Calculated properties

At the r2SCAN level, a (10-1)-oriented CaSeO3 surface [P2_1/c] (O termination above O and CaO) shows a displacement of surface oxygen atoms away from the middle of the slab of -0.01 Å.
According to r2SCAN+rVV10, Sc5SbTe5 [C2/m] has a Sc–Te nearest-neighbor distance of 2.87 Å and a Sc–Sb nearest-neighbor distance of 2.88 Å.
At the r2SCAN+rVV10 level, a configurationally random alloy of W0.95Hf0.05Se2 [P6_3/mmc] shows a ΔE_mix of 16.8 meV/atom, a mixing enthalpy interaction parameter of 1.058 eV per shared site, a net spin magnetic moment per atom of 0.01 μ_B/atom, a mass density of 9.09 g/cc and a relative volume deviation from Vegard's law of -0.5 %.
At the r2SCAN+rVV10 level, PdO2F2 [P-1] shows a layer exfoliation energy of 18.6 meV/Å^2, an energy of exfoliation of 53 meV/atom, a monolayer ionization energy of 7.73 eV, a monolayer electron affinity χ of 6.34 eV and a layer thickness between outermost atomic planes of 2.72 Å.
According to r2SCAN with HSE06 band edges, B on Sn's site in Ta2FePtSn2 [I-42d] (remark: further charges may be stable) has a (0/-) defect level above the top of the valence band of 0.07 eV and a (0/-) defect level below the bottom of the conduction band of 1.33 eV.
According to r2SCAN, a (100)-oriented AlNaF4 surface [Cmcm] (AlNaF4 termination above AlNaF4) has a displacement of surface aluminum atoms away from the middle of the slab of -0.12 Å and a displacement of surface sodium atoms away from the middle of the slab of -0.15 Å.
According to r2SCAN+rVV10 with HSE06 band edges, tin on the arsenic site in orthorhombic SiAs2 (4h site at (0.1, 0.61, 0.5)) has an E_ZPL (electron capture, initial charge 0) of 0.96 eV, a lattice reorganization energy λ (e⁻ capture, initial q = 0) of 0.18 eV, a mean phonon energy ħω for electron capture at q = 0 of 19 meV, a Huang–Rhys factor (lower bound) for electron capture in the 0 charge state of 9.2, a classical energy barrier to non-radiative electron capture by the defect in charge state 0 of 0.87 eV and an Eem (radiative e⁻ capture, initial charge 0) of 0.79 eV.
At the PBE0 level, a fluorine–vacancy defect pair (F_O–V_Hf) in HfO2 [Pca2_1] (remark: F_O–v_Hf(-5) may not be converged; F_O–v_Hf can rearrange into a lower defect; v_Hf(-4) may not be converged; v_Hf can rearrange into a lower defect) shows a binding energy Eb for F_O′ + V_Hf′′′′ -> (F_O–V_Hf)′′′′′ (positive if bound) of 0.63 eV.